Computed values

SiO$_{2}$ (amorphous, surface OH: 4.1 nm⁻²), band of the bend of OH bonded to Si (one mode per cell) at the reacting site after the step O-H* + O-SiMe2(NMe2)* → (O)2SiMe2* + HNMe2 (earlier: SiMe2(NMe2)2 binds at O-H and loses NMe2 as HNMe2), cell covering 1.5 square nanometres
functional: PBEsol
remark: such values missed their lab check in r2SCAN+rVV10; one small patch, and a learned potential made the glass; the product may have lower forms
wave number (harmonic): 831 cm⁻¹